Task: estimate the r²SCAN result for AlSbO4 [P2/c].
Answer: shear elastic modulus 130 GPa and elastic modulus 327 GPa

Task: estimate the GGA-PBEsol result for YSc4N4 [I4/m].
Answer: shear elastic modulus 118 GPa and elastic modulus 285 GPa

Q: What does r²SCAN+U give for O11Ti4V2 [P-1]?
A: The shear elastic modulus is 93 GPa and the elastic modulus is 244 GPa.

Q: What does r²SCAN give for AlO4Rb5 [Pnma]?
A: The shear elastic modulus is 14 GPa and the elastic modulus is 37 GPa.

Q: What does r²SCAN give for As6Ga2In4Sr3 [P2/m]?
A: The shear elastic modulus is 33 GPa and the elastic modulus is 82 GPa.

Task: estimate the r²SCAN result for Al4Ho3Sc2 [P6_3/mcm].
Answer: shear elastic modulus 39 GPa and elastic modulus 97 GPa

Task: estimate the r²SCAN result for C4Ti4V [C2/m].
Answer: shear elastic modulus 158 GPa and elastic modulus 382 GPa

Task: estimate the r²SCAN result for Cl2Ga2SeTe [P2_1].
Answer: shear elastic modulus 11 GPa and elastic modulus 26 GPa